wurtzite AlN (space group P6₃mc, hexagonal), complex of Be incorporated on the Al sublattice and Be incorporated on the Al sublattice
functional: HSE06
Eb (Fermi level in the middle of the gap, positive means attraction): -0.60 eV
Eb (Fermi level at the conduction band minimum, positive means attraction): -0.60 eV
Eb (neutral pair from neutral constituents, positive means attraction): 0.15 eV